DFT results

Crystal	Space group	Method	Result
tetragonal Ta₁₄WMo	P4/mmm, #123	r²SCAN	modulus of elasticity in shear 66.4 GPa; modulus of elasticity 180 GPa; Poisson ratio (ν) 0.36; mass per unit volume 16.5 g/cc; bulk modulus (K) 213 GPa; AU 0.01
KCoSbF6	P3	r²SCAN+U	minimum cobalt–fluorine bond distance d_min 1.99 Å; minimum antimony–fluorine bond distance d_min 2.07 Å; minimum potassium–fluorine bond distance d_min 2.59 Å